Calculated properties

[scalar-relativistic CCSD(T)] an isolated pair of neutral S and Mn atoms, lowest electronic state found, relative to the separate atoms (remark: not checked against measurements): interaction energy (1.8 Å apart) = -1.619 eV